* intermetallic MgLi3 in Pm-3m, on the lattice of MgGa3: PET-OMat-S (machine-learned potential) lowest q = 0 optical phonon frequency ν_opt (minus sign if imaginary) 215.3 1/cm
* ordered Cs0.5Rb0.5H in P4/mmm, +2.4% biaxial strain in the (110) plane: GGA-PBEsol lowest q = 0 optical phonon frequency ν_opt (minus sign if imaginary) 19.65 1/cm, mean electronic dielectric constant ε∞ 3.652, long-wavelength refractive index n∞ averaged over polarisation directions 1.911
* Mg4La4CdAg3In4 in P-43m: PET-OMat-S (machine-learned potential) lowest q = 0 optical phonon frequency ν_opt (minus sign if imaginary) 24.05 1/cm
* HgZrF6 in P-31c: SevenNet-l3i5 (machine-learned potential) lowest q = 0 optical phonon frequency ν_opt (minus sign if imaginary) 44.19 1/cm
* Sr4Pd3Sn in Pmm2: PET-OMat-S (machine-learned potential) lowest q = 0 optical phonon frequency ν_opt (minus sign if imaginary) 36.91 1/cm
* nickel aluminum gallium silicide (Ni6AlGaSi4) in P6/mmm: GGA-PBEsol lowest q = 0 optical phonon frequency ν_opt (minus sign if imaginary) 93.42 1/cm
* AlB2-type CrB2 in P6/mmm: DFT-LDA (remark: doubtful) lowest q = 0 optical phonon frequency ν_opt (minus sign if imaginary) 440.4 1/cm
* ZrTi2MoN4 in R3m: PET-MAD-S 1.6 (machine-learned potential) lowest q = 0 optical phonon frequency ν_opt (minus sign if imaginary) 66.96 1/cm